First-principles data

Compound  Symmetry  Case  Theory  Remark  Result
Ba2TiSiO6  Fm-3m  -  WC  doubtful  directionally averaged hole effective mass (harmonic mean) 1.201 m₀
Ba3Zr2O7  I4/mmm  applied [110]–[001] shear of +4.5%  DFT-PBEsol  doubtful  directionally averaged hole effective mass (harmonic mean) 1.348 m₀
ordered In0.6Ga0.4P0.8As0.2  R3m  8 GPa  PBE+D3  -  directionally averaged hole effective mass (harmonic mean) 0.175 m₀
CdInGaSe4  I-4  ε_biax = -4.5% in the (110) plane, all other strains zero  DFT-PBE  -  directionally averaged hole effective mass (harmonic mean) 0.226 m₀; energy relative to the unstrained structure 29.84 meV/atom; average in-plane normal stress (+ tensile, − compressive) -4.046 GPa